Computed values

We ran DFT-r2SCAN on Au_Pt (site 2 of 5) in Ru7Rh2Pt5 in P3m1, No. 156 (20% Au) and found that its density of states within about 0.4 eV of the Fermi level is 1.105 states/eV per atom.
When a neutral Ag vacancy (14-fold site) in Mg4Au2Ag3 in P-3m1 (36-atom cell) is calculated with rMS-RPBEl, the density of states within about 0.4 eV of the Fermi level is 0.278 states/eV per atom.
When In_Ti in C54-TiSi2 (1 in 12) is calculated with DFT-r2SCAN, the density of states within about 0.4 eV of the Fermi level is 0.346 states/eV per atom.
When Mg5Sb in Cmmm, No. 65 is calculated with DFT-PBEsol, the density of states within about 0.4 eV of the Fermi level is 0.403 states/eV per atom.
When Al_Ti in TiS in P-6m2, No. 187 (1 in 18) is calculated with DFT-HSE06, the density of states within about 0.4 eV of the Fermi level is 0.170 states/eV per atom.
When Ag_Rh in W2RhCo in I4/mmm, No. 139 (1 in 8) is calculated with DFT (LDA), the density of states within about 0.4 eV of the Fermi level is 0.676 states/eV per atom.
We ran DFT-PBEsol on Mg4Au3In in R-3m, No. 166 and found that its density of states within about 0.4 eV of the Fermi level is 0.290 states/eV per atom.
We ran DFT-HSE06 on neutral Va_Sr (8-fold site) in Sr2Ti2O5 in P4/mmm, No. 123 (36-atom cell) and found that its density of states within about 0.4 eV of the Fermi level is 0.227 states/eV per atom.
We ran DFT-r2SCAN on Ir4Ni5 in I4/mmm, No. 139 and found that its density of states within about 0.4 eV of the Fermi level is 1.390 states/eV per atom.
We ran DFT-r2SCAN on La2Ir5Ni5 in Pmmm and found that its density of states within about 0.4 eV of the Fermi level is 0.889 states/eV per atom.
When O_N (site 3 of 3) in Ti5NbC3N3 in P3m1, No. 156 (1 in 12) is calculated with DFT-PBEsol, the density of states within about 0.4 eV of the Fermi level is 0.335 states/eV per atom.
When PuOsB2 in Pnma, No. 62 is calculated with DFT-r2SCAN, the density of states within about 0.4 eV of the Fermi level is 0.562 states/eV per atom, the spin polarisation near the Fermi level is 58.72 % and the largest spin moment on one atom is 4.440 μB.
When Zr_Pt in moncheite (PtTe2) (1 in 9) is calculated with DFT-PBEsol, the density of states within about 0.4 eV of the Fermi level is 0.395 states/eV per atom.
We ran DFT-PBEsol on BaPtPdAl2 in Cmme, No. 67 and found that its density of states within about 0.4 eV of the Fermi level is 0.584 states/eV per atom.
We ran HSEsol+SOC on LaOs2Cu2C in P4/mmm, No. 123 and found that its density of states within about 0.4 eV of the Fermi level is 0.479 states/eV per atom.
We ran DFT-PBEsol on BaAu2Ga2 in I4/mmm, No. 139 and found that its density of states within about 0.4 eV of the Fermi level is 0.528 states/eV per atom.